{"compound": "hexagonal Gd₃Pt₅", "space_group": "P6̄2m", "method": "DFT-r2SCAN", "DOS at the Fermi level [per eV per atom]": 0.37}
{"compound": "Ba3Mg2Ga2", "space_group": "Pbcm", "method": "DFT-r2SCAN", "DOS at the Fermi level [per eV per atom]": 0.37}
{"compound": "tetragonal OsTa₅Tc₄", "space_group": "P4/mmm", "method": "DFT-r2SCAN", "DOS at the Fermi level [per eV per atom]": 0.28}
{"compound": "tetragonal GaHf₄Rh", "space_group": "I422", "method": "DFT-r2SCAN", "DOS at the Fermi level [per eV per atom]": 0.56}
{"compound": "BaCrPdAs2", "space_group": "I-4m2", "method": "DFT-r2SCAN", "DOS at the Fermi level [per eV per atom]": 0.60}
{"compound": "hexagonal CuIn₂Mg₆", "space_group": "P6̄2m", "method": "DFT-r2SCAN", "DOS at the Fermi level [per eV per atom]": 0.38}
{"compound": "orthorhombic B₆Ni₃Y₂", "space_group": "Cmmm", "method": "DFT-r2SCAN", "DOS at the Fermi level [per eV per atom]": 0.32}
{"compound": "hexagonal GeMnTi", "space_group": "P6̄2m", "method": "DFT-r2SCAN", "DOS at the Fermi level [per eV per atom]": 0.36}